DFT results

Compound, Symmetry, Functional, Remark, Result
InPSSe₃, "P1, #1", r2SCAN+rVV10 and r2SCAN, signs depend on the cell's orientation, piezoelectric matrix element e21 (stress-charge form) -0.03 C/m²; piezoelectric matrix element e22 (stress-charge form) 0.03 C/m²; piezoelectric matrix element e23 (stress-charge form) -0.02 C/m²; piezoelectric matrix element e24 (stress-charge form) -0.06 C/m²; piezoelectric matrix element e25 (stress-charge form) 0.04 C/m²; piezoelectric matrix element e26 (stress-charge form) 0.02 C/m²
Bi₂InMnO₆, "P1, #1", r2SCAN+U and HSE06, signs depend on the cell's orientation, piezoelectric matrix element e31 (stress-charge form) 0.49 C/m²; piezoelectric matrix element e32 (stress-charge form) 0.22 C/m²; piezoelectric matrix element e33 (stress-charge form) 2.05 C/m²; piezoelectric matrix element e34 (stress-charge form) 0.09 C/m²; piezoelectric matrix element e35 (stress-charge form) -0.35 C/m²; piezoelectric matrix element e36 (stress-charge form) -0.18 C/m²